HSE06 run on quartz (silica) (#154), B substituting for Si paired with N substituting for O (B_Si–N_O), charge +1, spin 1/2, about C1 symmetry, nucleus: Si with 3 O at 1.59 to 1.60 Å and 1 N at 1.89 Å, 1.89 Å from the atom with the most spin finished: atomic spin population (Voronoi partitioning) = 0.001 electrons, integrated s spin density inside the atomic PAW sphere = -0.003 electrons, p-projected spin magnetization within the atom's PAW sphere = -0.005 electrons, d-projected spin magnetization within the atom's PAW sphere = 0.002 electrons
HSE06 ΔSCF on r²SCAN+rVV10 geometries run on Si(100)-(2×1) with two H atoms per dimer, one at each end, Ga atom (in Cl3Ga; bonded to 3 Cl, and to Si of the surface) of reacted GaCl3 (inserted into a surface Si-Si bond), adsorption density 0.85 nm⁻² (remark: its lab check passed, but had no case like this; its calibration, in a metal, may not carry over; other products may be lower) finished: Ga 2p3/2 XPS peak position on a binding-energy scale zeroed at the adsorbate-free surface's vacuum level and calibrated with one measured line = 1122.52 eV
r²SCAN run on interstitial F in amorphous InGaZnO4 (cooled at 3 K/ps), at a site where it rests at charge -1 as a fluoride ion, with F bonded to In at 2.12 Å, In at 2.22 Å, Fermi level at the conduction band minimum, against ½F2 (remark: a learned potential made the glass; not checked against measurements; one site in one model) finished: ΔEf (charge -1) = -2.99 eV
RPBE run on a Si dangling bond (backed by three C) near the interface of Al2O3 on 4H-SiC(0001), 0.8 Å into the 4H-SiC from interface 1, the Si face, (0001), of 4H-SiC against Al2O3, total charge 0, reaction: Si• + HF → Si-F + H (remark: one path at one site in one model; a route with other bond changes is lower; not checked against measurements) finished: ETS − E(DB⁰) − E(HF, gas) = 1.08 eV